DFT results

According to r²SCAN, the (101) surface of Nb5GaSb2 (I4/mcm) has an E_surf of 1.7 J/m².

At the HSE level, Mg3CdS4 (Pmn21) shows a computed band gap of 3.9 eV.